First-principles data

r²SCAN gives a nearest-neighbor Si_C–Si_C pair in 4H-carborundum (P63mc) (4H polytype, charge 0, Cs symmetry, atom: the defect's Si, with 4 Si as neighbours) a largest wavenumber from the one-atom partial Hessian (rest of the lattice frozen) of 539 cm-1, a second-highest vibrational wavenumber from the single-atom partial Hessian (all other atoms frozen) of 519 cm-1 and an Einstein wavenumber along the softest principal axis (all other atoms fixed) of 485 cm-1. r²SCAN gives a nearest-neighbor Si_Al–Li_Al pair in w-aluminium nitride (charge 0, C1 symmetry, atom: the defect's Li, with 4 N as neighbours) a largest wavenumber from the one-atom partial Hessian (rest of the lattice frozen) of 520 cm-1, a second-highest vibrational wavenumber from the single-atom partial Hessian (all other atoms frozen) of 492 cm-1 and an Einstein wavenumber along the softest principal axis (all other atoms fixed) of 349 cm-1.